Simulation summary

Task: estimate the DFT-r2SCAN result for MgNb$_4$O$_{10}$ (magnesium niobium oxide) (space group No. 1).
Answer: mean Bader charge on magnesium atoms 1.75 e, mean Bader charge on niobium atoms 2.67 e and mean Bader charge on oxygen atoms -1.24 e

Task: estimate the DFT-r2SCAN result for TiV$_2$P (titanium vanadium phosphide) (space group No. 63).
Answer: mean Bader charge on titanium atoms 1.16 e, mean Bader charge on vanadium atoms 0.40 e and mean Bader charge on phosphorus atoms -1.96 e

Task: estimate the DFT-r2SCAN result for the La-Mg-Ag-Zn compound La$_2$MgAg$_4$Zn$_3$ (space group No. 115).
Answer: mean Bader charge on lanthanum atoms 1.52 e, mean Bader charge on magnesium atoms 1.43 e, mean Bader charge on silver atoms -0.93 e and mean Bader charge on zinc atoms -0.25 e

Q: What does DFT-r2SCAN give for the Nb-Ni-Zn compound NbNi$_3$Zn$_2$ (space group No. 123)?
A: The mean Bader charge on niobium atoms is 0.85 e, the mean Bader charge on nickel atoms is -0.42 e and the mean Bader charge on zinc atoms is 0.21 e.

Q: What does r2SCAN+rVV10 give for Sr$_6$S$_5$ (strontium sulfide) (space group No. 12)?
A: The mean Bader charge on strontium atoms is 1.44 e and the mean Bader charge on sulfur atoms is -1.55 e.

Task: estimate the DFT-r2SCAN result for the Sr-La-Cu compound SrLaCu$_3$ (space group No. 63).
Answer: mean Bader charge on strontium atoms 1.16 e, mean Bader charge on lanthanum atoms 1.44 e and mean Bader charge on copper atoms -0.87 e

Task: estimate the r2SCAN+rVV10 result for La5PS4 (space group I4/mmm).
Answer: mean Bader charge on lanthanum atoms 1.61 e, mean Bader charge on phosphorus atoms -1.81 e and mean Bader charge on sulfur atoms -1.56 e

Task: estimate the DFT-r2SCAN result for BaCr$_5$S$_8$ (barium chromium sulfide) (space group No. 12).
Answer: mean Bader charge on barium atoms 1.51 e, mean Bader charge on chromium atoms 1.37 e and mean Bader charge on sulfur atoms -1.05 e

Task: estimate the r2SCAN+rVV10 result for Cs$_3$Li$_2$SnI$_9$ (cesium lithium tin iodide) (space group No. 164).
Answer: mean Bader charge on cesium atoms 0.85 e, mean Bader charge on lithium atoms 0.90 e, mean Bader charge on tin atoms 1.33 e and mean Bader charge on iodine atoms -0.63 e

Task: estimate the DFT-r2SCAN result for the Sr-Rh-Zn-Sn compound Sr$_2$RhZn$_3$Sn$_4$ (space group No. 115).
Answer: mean Bader charge on strontium atoms 1.40 e, mean Bader charge on rhodium atoms -0.91 e, mean Bader charge on zinc atoms -0.17 e and mean Bader charge on tin atoms -0.35 e

Task: estimate the r2SCAN+rVV10 result for C$_{14}$H$_{16}$NiO$_2$P$_2$Se$_4$ (space group No. 2).
Answer: mean Bader charge on nickel atoms 0.42 e, mean Bader charge on hydrogen atoms 0.07 e, mean Bader charge on carbon atoms -0.07 e, mean Bader charge on phosphorus atoms 1.86 e, mean Bader charge on oxygen atoms -1.36 e and mean Bader charge on selenium atoms -0.39 e

Q: What does r2SCAN+rVV10 give for C3H4KN3O4 (space group C2/m)?
A: The mean Bader charge on potassium atoms is 0.89 e, the mean Bader charge on carbon atoms is 1.96 e, the mean Bader charge on oxygen atoms is -1.26 e, the mean Bader charge on nitrogen atoms is -1.34 e and the mean Bader charge on hydrogen atoms is 0.58 e.